formula	case	theory	average bond length of Al in the domain interior [Å]	average aluminum bond length at the domain wall [Å]	⟨d(Al)⟩, saddle point of wall motion [Å]
180° wall between polar domains on the (31-40) plane of wurtzite AlN	kinked IDB*, kink spacing 3½ cells, migrating by kink motion, +3% biaxial strain perpendicular to the polar axis	r²SCAN+rVV10	1.918	1.914	1.920